Calculated properties

Formula & Space group & Functional & Result \\
\hline
O5 Te1 Zn2 & Cmcm & AFQMC on the volume (with the RPA's size correction) & volume from auxiliary-field quantum Monte Carlo 12.30 Å³/atom; relative AFQMC correction to the equilibrium volume -0.2 %; bulk modulus K calculated with AFQMC 151.5 GPa \\
CuPt-ordered GaAlAs2 & R3m & AFQMC on the volume (with the RPA's size correction and r²SCAN+rVV10's curve) & volume from auxiliary-field quantum Monte Carlo 22.76 Å³/atom; bulk modulus K calculated with AFQMC 79 GPa \\